Calculated properties

crystal & symmetry & case & method & remark & result \\
\hline
non-crystalline In$_{2}$O$_{3}$ & - & In atom (bonded to 6 O; 2.68 Å from the defect) at interstitial H (charge -1; as a hydroxyl; nearest metals In at 2.5 Å, In at 2.7 Å, In at 2.8 Å, In at 2.9 Å and In at 2.9 Å) & r²SCAN & such values missed their lab check, which had only other elements; a learned potential made the glass; it may ionize in a larger cell; metals trap two of the electrons, and in HSE06 such forms are almost never as stable as charge +1; includes a lasting rearrangement of the glass & C_Q(¹¹⁵In) 348 MHz; electric field gradient asymmetry parameter 0.32 \\
AlTi$_{3}$ & P6$_{3}$/mmc & vacancies created by randomly removing Al atoms, mean over directions with stationary atoms, defect-to-lattice-site ratio 6.2:100, or 25% of the aluminum positions & LDA + Kubo-Greenwood on PBEsol geometries & unreliable and perhaps mostly an artifact, as the method gives even the perfect crystal a sizable resistivity; the host has few or slow carriers, so it may be off severalfold; the lattice partly rebuilt itself on relaxing; a cell changed shape, which a film might not allow; not fully relaxed & residual resistivity ρ$_{0}$ 150 micro-ohm cm; residual resistivity per unit defect concentration 24 μΩ cm per % of sites \\
Ru & Fm$\bar{3}$m & sheared along [1$\bar{1}$0] on (111), cell otherwise free to relax & RPBE & the same calculation in r2SCAN missed its lab check; in r2SCAN an instability sets in before the peak & ideal shear strength (first maximum of the true stress) 23.8 GPa \\
SiHCl$_{3}$ coadsorbed with a pre-existing acetylacetonate adlayer (1.9 acac per nm²) on a Ni/Si-terminated NiSi(111) slab & - & 1.54 nm² cell, acac: acetylacetonate & r²SCAN+rVV10//rev-vdW-DF2 & the same calculation in rev-vdW-DF2 missed its lab check on clean surfaces & E$_{ads}$ (negative if bound) -0.51 eV \\
NV$_{2}$ & P$\bar{3}$1m & B diffusing interstitially, transition state (highest barrier) for 3D diffusion, B surrounded by 6 V, host N off its lattice positions & r²SCAN & - & minimum B-V distance 2.01 angstrom; d(B–V_N) with the vacancy at the nearest ideal N site 0.10 angstrom \\
the reaction CH3CCHC(CH3)O* → CH3CCHCCH3* + O* on Al-terminated Ni2Al3(10-11) & - & - & RPBE//rev-vdW-DF2 & - & energy barrier for the surface reaction from the adsorbed initial state 0.42 eV \\
initially clean β-Si$_{3}$N$_{4}$(10$\bar{1}$0) with 13.6 H/nm² adsorbed & - & cell area 1.32 nm² & r²SCAN+rVV10 & a rebuilt layer, which a real surface needn't reach & modification-induced vacuum level shift, measured against the potential deep inside the slab -1.71 eV \\
amorphous SiC:H with a hydrogen content of 42 at.% (simulation cell Si$_{40}$C$_{44}$H$_{60}$) & - & reaction Si-C + HBr → Si-Br + H-C of one molecule with one Si-C bond, one representative 1.88 Å Si–C bond, attacked Si bonded to 4 C, leaving C bonded to 2 H and 2 Si at 107°, 108° and 111° to the bond, before the molecule arrives & r²SCAN+rVV10 & the glass is a bond-switching model & net charge on the attacked Si by Bader partitioning 2.72 e; Bader charge q(C) of the leaving atom -1.46 e \\
p(2×2) asymmetric-dimer reconstruction of clean Si(100) & - & surface Si atom (bonded to 3 Si, and to N of the adsorbate; 0.3 Å below the adsorbate-free surface's top heavy atom; one of 2 alike) beside the adsorbed product of the step Ti(NMe2)4 → Ti(NMe2)3* + NMe2*, surface concentration Γ = 0.85 nm⁻² & r²SCAN on r²SCAN+rVV10 geometries & the product may have lower forms & Bader atomic charge q(Si) in the electronic ground state 0.79 e; atoms-in-molecules (AIM) charge on Si with the core vacancy present and its charge counted -0.27 e; CLS_max − CLS_min for Si 2p3/2 over like atoms (initial state) 0.27 eV \\
gas-phase reaction Ru(C2H5)Cp(CO)2 + Si(NH2)(OSiH3)3 → Ru(NH2)Cp(CO)2 + Si(OSiH3)3(CH2CH3) & - & second reactant: a molecular model of an amino group on oxide; surface modeled: silicon oxynitride & r²SCAN-D4//ωB97X-D3(BJ) & not checked against measurements & ΔH$_{rxn}$ at 298 K 88.3 kJ/mol \\
non-crystalline In–Ga–Zn oxide with [In]:[Ga]:[Zn] = 1:3:6 & - & O atom (bonded to 1 In and 2 Zn; 2.93 Å from the defect) at an O vacancy holding two H (charge 0; as two H on metals; the missing O was bonded to 4 Zn; nearest metals Zn at 1.8 Å, Zn at 2.1 Å, Zn at 2.4 Å, Zn at 2.8 Å and Ga at 3.4 Å) & r²SCAN & such values missed their lab check; a learned potential made the glass & ¹⁷O quadrupolar coupling constant C_Q 4.53 MHz; electric field gradient asymmetry parameter 0.45 \\
Si$_{2}$N$_{2}$O on (001)-oriented Si & - & Si atom (bonded to 4 N at 1.70 to 1.84 Å; 1.9 Å from the defect's centre; 3.6 Å into the amorphous Si2N2O from the other interface) at an N vacancy (charge +1; 4.6 Å into the amorphous Si2N2O from the interface) in a stack & PBEsol ΔSCF on HSE06 geometries & atoms' shifts narrowly missed their lab check; one small model of the interface; the frozen core made Si's shifts 12% too large in test molecules; includes this model's interface dipole & ΔE$_{B}$(Si 2p) referenced to the mean E$_{B}$ inside the Si without the defect 3.04 eV; silicon 2p chemical shift excluding final-state screening, referred to the average photoemission line inside the Si without the defect 1.83 eV; contribution of final-state effects to ΔE$_{B}$(Si 2p), measured from the mean E$_{B}$ inside the Si without the defect 1.21 eV \\
formation of the [WO$_{2}$(C$_{2}$H$_{3}$O$_{2}$)(OH)$_{2}$(H$_{2}$O)]⁻ anion by H⁺ release from aqueous [WO$_{2}$(C$_{2}$H$_{3}$O$_{2}$)(OH)(H$_{2}$O)$_{2}$] & - & ligand, in any protonation state: acetate & ωB97M-V/SMD//B3LYP-D4 with 12 explicit outer waters & this method missed its lab check; the method's mean absolute error on like measurements is 1.6 log units & pK_a at 25 °C 3.4; ΔG°_rxn(25 °C) 19.4 kJ/mol \\
fluorinated monoclinic HfO2(-111), with 18.3 F per nm² & - & one impact of a neutral 50 eV Ar atom, incident along the normal, aimed at a point 0.1 Å from the middle of the widest gap between the top atoms, on a line that passes 1.73 Å from F 1.0 Å above the top and 1.85 Å from F 0.3 Å above the top, slab at 0 K, depths below the host's highest atom, negative above it & r²SCAN molecular dynamics & the total energy wasn't well conserved; one trajectory, not a mean & kinetic energy of the substrate at t = 530.7 fs 7.26 eV \\
aqueous cleavage of the Ge-Si bond of Ge(OH)2-Si on an edge of a ten-atom cage cut from silicon and capped with H, as on a (100) face, with Si elsewhere (a cluster model of SiGe) by HF2⁻ & - & associative pathway, 3 additional explicit waters, etchant concentration 1 mol/L & ωB97M-V/SMD//B3LYP-D4 & this method missed its lab check; the change with temperature is unreliable; ωB97M-V's barriers for Ge and SiGe are far above those from measured etch rates & effective activation Gibbs energy at 80 °C (maximum rise above the lowest preceding minimum, reactants included) 134.0 kJ/mol; log10 of the per-bond transition state theory rate in s⁻¹ at 80 °C in 1 M etchant -7.0 \\
gaseous SiH3(NEtMe) & - & name: (ethylmethylamino)silane & binary-encounter-Bethe (BEB) theory on G0W0 levels//ωB97X-D3(BJ) & not checked against measurements & total cross section for ionization by electron impact at 70 eV 15.7 Å²; total cross section for ionization by electron impact at 100 eV 15.1 Å²; total cross section for ionization by electron impact at 200 eV 11.8 Å²; total cross section for ionization by electron impact at 500 eV 6.79 Å²; total cross section for ionization by electron impact at 1000 eV 4.08 Å² \\